Calculated properties

Formula, Space group, Functional, Mean distance from the Sb site to its 4 nearest neighbours [Å]
Ga2Al2N3Sb, #8, r2SCAN, 2.744
HgSbOSe, C2, PBEsol, 2.290
SbAlB2P4, #6, r2SCAN, 2.541
InGaAlSb3, Cc, r2SCAN, 2.723
In2AlSbAs2, #8, r2SCAN, 2.762
GaAl3Sb3As, #6, r2SCAN, 2.651
SbO2F, #9, rVV10, 1.955
LuSbO4, P2/c, PBEsol, 1.982
AlGa2SbO7, #8, r2SCAN, 1.854
Zn4SbPN6, #8, HSE06, 1.974
In2GaAlSb4, #6, HSE06, 2.752
Ga3AlSb3As, #8, r2SCAN, 2.647
AlSbO4, P21, HSE06, 1.846
GaAl4Sb2N3, #5, r2SCAN, 2.689
Zn2HgSbI3, #6, r2SCAN, 2.620